Computed values

W4Mo3 intermetallic (C2/m), (001) surface, 5.2 Å thick layer; BEEF-vdW (remark: doubtful: it includes the strain energy of another functional's geometry); surface energy γ 3.86 J/m2
LaNiAl4Ge2 (lanthanum nickel aluminum germanide) (R-3m), (10-10) surface, 5.9 Å thick layer; r²SCAN+rVV10; surface energy γ 1.62 J/m2
SrGeOSe2(100) (P212121), 9.3 Å thick layer; BEEF-vdW (remark: doubtful: it includes the strain energy of another functional's geometry); surface energy γ 0.55 J/m2
Ta3Mo (Immm), (010) surface, 9.2 Å film; DFT (PBEsol); surface energy γ 2.74 J/m2